Computed values

Calculations on 1,3-dimethylimidazol-2-ylidene adsorbed on SiOCH model surface of methylated a-SiO2 (2.8 Si-CH3/nm², 1.4 OH/nm²) (surface cell area 1.45 nm²) with optB88-vdW//r2SCAN+rVV10 (remark: not checked against measurements; one patch of a glass that a learned potential made; the slab may have a lower form) yield a molecular adsorption energy, E(surface + molecule) − E(surface) − E(molecule) of -1.44 eV.